DFT results

formula, space group, theory, remark, bulk modulus B [GPa]
CsLi2P, R-3m, PET-OMat-S (machine-learned potential), -, 20
IrPdCuAl, F-43m, MACE-MPA-0 (machine-learned potential), -, 192
TaAuAg, P4/nmm, GGA-PBEsol, -, 167
half-Heusler TaPtGa, -, vdW-DF3-opt1, -, 189
MnInAl, P42/mmc, r²SCAN, not the ground state; doubtful, 65
YScN2, Pmmn, N12, -, 188
Sr2Ge3Al, P-6m2, GGA-PBEsol, -, 45
RbMg4Sb3, R-3m, GGA-PBEsol, -, 30
CaCuPN, P4/nmm, MACE-MPA-0 (machine-learned potential), -, 97
Ba5SrTe2Se4, C2/m, GGA-PBEsol, -, 38
InAlSe3, Cc, PET-MAD-S 1.6 (machine-learned potential), -, 27
La3Zn2Al, P4/mmm, GGA-PBEsol, -, 52
Sc2SnSe4, Fd-3m, PET-MAD-S 1.6 (machine-learned potential), -, 51
Ca2RuGaN, P4/mmm, GGA-PBEsol, -, 88
Cs2SnCl5I, I4mm, PET-MAD-S 1.6+D3(BJ) (machine-learned potential), -, 14
Mg2NiAg, P4/mmm, GGA-PBEsol, -, 83
SrZrPd2, P4/mmm, SevenNet-l3i5 (machine-learned potential), -, 71
Hf2MoSiC4, P3m1, PET-OMAD-S (machine-learned potential), -, 179
RbNaCdTe2, I-4m2, SevenNet-0+D3(BJ) (machine-learned potential), -, 19
Rh2IrAl3, P4/mmm, PET-OMAD-S (machine-learned potential), -, 202
Zn3CdO4, P-43m, GGA-PBEsol, -, 134
Y2Zr4Pt5Rh, I4/mmm, PET-MAD-S 1.6 (machine-learned potential), -, 121
MgNiCuSn, F-43m, PET-OMat-S (machine-learned potential), -, 98
Ti5Cu, Cmmm, GGA-PBEsol, -, 116